We ran r2SCAN with HSE06 band edges on the point defect F_O in sinoite (Si2ON2) (atoms exchanged with reservoirs of the pure elements) (remark: not checked against measurements) and found that its E_form (E_F at midgap) is 1.83 eV and its stable charge state q at midgap E_F is 1 e. When B on Hf's site in monoclinic HfO2 (P21/c) (with the pure elements as reservoirs) is calculated with rev-vdW-DF2 with HSE06 band edges (remark: not checked against measurements), the E_form (E_F at midgap) is 5.29 eV and the stable charge state q at midgap E_F is -1 e. When Rh on Zr's site in ZrO2 (P42/nmc) (in the growth that favours it most, with chemical potentials relative to the elements of -0.32 eV for Rh and -8.6 eV for Zr) is calculated with r2SCAN with HSE06 band edges (remark: not checked against measurements), the E_form (E_F at midgap) is 1.73 eV. We ran rev-vdW-DF2 with HSE06 band edges on the point defect Zn_Al in luzonite Ga3AlAs4 (P-43m, #215) (ordered alloy, chemical potentials referenced to the elemental phases) (remark: not checked against measurements) and found that its E_form (E_F at midgap) is 0.62 eV and its stable charge state q at midgap E_F is -1 e. We ran rev-vdW-DF2 with HSE06 band edges on the point defect H_i in hawleyite (CdS) (atoms exchanged with reservoirs of the pure elements) (remark: not checked against measurements) and found that its E_form (E_F at midgap) is 0.52 eV and its stable charge state q at midgap E_F is 1 e. When Ba on Mg's site in MgO (Fm-3m) (with the pure elements as reservoirs) is calculated with r2SCAN with HSE06 band edges (remark: not converged with the cell's size; not checked against measurements), the E_form (E_F at midgap) is 5.96 eV and the stable charge state q at midgap E_F is 0.00 e. When the point defect W_Al in zinc-blende AlP (F-43m, #216) (atoms exchanged with reservoirs of the pure elements) is calculated with r2SCAN with HSE06 band edges (remark: not checked against measurements), the E_form (E_F at midgap) is 3.31 eV and the stable charge state q at midgap E_F is 1 e. When the point defect Si_B in zinc-blende BN (atoms exchanged with reservoirs of the pure elements) is calculated with rev-vdW-DF2 with HSE06 band edges (remark: not checked against measurements), the E_form (E_F at midgap) is 3.16 eV and the stable charge state q at midgap E_F is 1 e. We ran HSE06 on H on Ge's site in diamond-cubic Ge (Fd-3m) (with the pure elements as reservoirs) (remark: an unsure finite-size correction; not checked against measurements) and found that its E_form (E_F at midgap) is 2.64 eV, its stable charge state q at midgap E_F is -1 e, its E_f(q = 0, E_F = E_VBM) is 2.87 eV, its E_f(q = -1, E_F = E_VBM) is 3.02 eV, its E_f(q = -2, E_F = E_VBM) is 3.40 eV and its E_f(q = -3, E_F = E_VBM) is 3.98 eV. We ran HSE06 on the point defect Ta_Y in YAG (Y3Al5O12) (Ia-3d, #230) (atoms exchanged with reservoirs of the pure elements) (remark: a hybrid suits this metal reservoir poorly; not checked against measurements) and found that its E_form (E_F at midgap) is 3.30 eV, its stable charge state q at midgap E_F is 2 e, its E_f(q = +2, E_F = E_VBM) is -3.00 eV, its E_f(q = +1, E_F = E_VBM) is 0.54 eV, its E_f(q = 0, E_F = E_VBM) is 5.54 eV and its E_f(q = -1, E_F = E_VBM) is 11.67 eV. We ran rev-vdW-DF2 with HSE06 band edges on the point defect Zr_Hf in HfSiO4 (I41/amd, #141) (atoms exchanged with reservoirs of the pure elements) (remark: not checked against measurements) and found that its E_form (E_F at midgap) is 0.15 eV and its stable charge state q at midgap E_F is 0.00 e. When the point defect P_Ga in hexagonal GaN (atoms exchanged with reservoirs of the pure elements) is calculated with r2SCAN with HSE06 band edges (remark: not checked against measurements), the E_form (E_F at midgap) is 0.26 eV and the stable charge state q at midgap E_F is 2 e. When C on Se's site in As2Se3 (C2/m) (on the 4i site with 3 As neighbours at a mean 2.64 Å, with the pure elements as reservoirs) is calculated with r2SCAN+rVV10 with HSE06 band edges (remark: a lower state may be missing; not checked against measurements), the E_form (E_F at midgap) is 3.37 eV and the stable charge state q at midgap E_F is -2 e. When Pb on Si's site in zinc-blende GeSi (F-43m) (with the pure elements as reservoirs) is calculated with r2SCAN with HSE06 band edges (remark: not checked against measurements), the E_form (E_F at midgap) is 1.06 eV and the stable charge state q at midgap E_F is 0.00 e. When the point defect Cl_O in α-Al2O3 (R-3c, #167) (atoms exchanged with reservoirs of the pure elements) is calculated with HSE06 (remark: a lower state may be missing; not checked against measurements), the E_form (E_F at midgap) is 6.20 eV, the stable charge state q at midgap E_F is 1 e and the E_f(q = +1, E_F = E_VBM) is 2.14 eV. When Si on Se's site in GeAsSe (Pnna) (with the pure elements as reservoirs) is calculated with r2SCAN+rVV10 with HSE06 band edges (remark: not checked against measurements), the E_form (E_F at midgap) is 2.39 eV and the stable charge state q at midgap E_F is 0.00 e. We ran HSE06 on the point defect Cu_Zr in HfZrO4 (P21, #4) (ordered alloy, chemical potentials referenced to the elemental phases) (remark: a hybrid suits this metal reservoir poorly; not checked against measurements) and found that its E_form (E_F at midgap) is 9.00 eV, its stable charge state q at midgap E_F is -2 e, its E_f(q = +3, E_F = E_VBM) is 9.34 eV, its E_f(q = +1, E_F = E_VBM) is 10.85 eV, its E_f(q = -1, E_F = E_VBM) is 13.33 eV and its E_f(q = -2, E_F = E_VBM) is 14.74 eV. We ran rev-vdW-DF2 with HSE06 band edges on C on Al's site in ScAl7N8 (Cm) (an ordered alloy, on the 2a site with 4 N neighbours at a mean 1.91 Å, with the pure elements as reservoirs) (remark: not checked against measurements) and found that its E_form (E_F at midgap) is 6.16 eV and its stable charge state q at midgap E_F is 1 e. When Si on S's site in 2H-MoS2 (P63/mmc) (with the pure elements as reservoirs) is calculated with HSE06 (remark: not checked against measurements), the E_form (E_F at midgap) is 3.05 eV, the stable charge state q at midgap E_F is -1 e, the E_f(q = -1, E_F = E_VBM) is 3.77 eV and the E_f(q = -2, E_F = E_VBM) is 4.94 eV. When Li on Zn's site in zinc-blende ZnSe (F-43m) (with the pure elements as reservoirs) is calculated with r2SCAN with HSE06 band edges (remark: not checked against measurements), the E_form (E_F at midgap) is -0.45 eV and the stable charge state q at midgap E_F is -1 e. We ran rev-vdW-DF2 with HSE06 band edges on the point defect Cd_Ga in CuAu-ordered GaAlAs2 (ordered alloy, chemical potentials referenced to the elemental phases) (remark: not checked against measurements) and found that its E_form (E_F at midgap) is 0.85 eV and its stable charge state q at midgap E_F is -1 e. When the point defect W_i in GaAl7N8 (Cm, #8) (ordered alloy, chemical potentials referenced to the elemental phases) is calculated with rev-vdW-DF2 with HSE06 band edges (remark: a lower state may be missing; not checked against measurements), the E_form (E_F at midgap) is 10.28 eV and the stable charge state q at midgap E_F is 1 e. When the point defect Fe_Ga in zinc-blende GaAs (atoms exchanged with reservoirs of the pure elements) is calculated with r2SCAN with HSE06 band edges (remark: not checked against measurements), the E_form (E_F at midgap) is 1.60 eV and the stable charge state q at midgap E_F is -1 e. We ran HSE06 on Sn on W's site in 2H-WSe2 (P63/mmc) (with the pure elements as reservoirs) (remark: a hybrid suits this metal reservoir poorly; not checked against measurements) and found that its E_form (E_F at midgap) is 4.27 eV, its stable charge state q at midgap E_F is -1 e, its E_f(q = +1, E_F = E_VBM) is 4.43 eV, its E_f(q = 0, E_F = E_VBM) is 4.46 eV, its E_f(q = -1, E_F = E_VBM) is 5.03 eV and its E_f(q = -2, E_F = E_VBM) is 6.14 eV.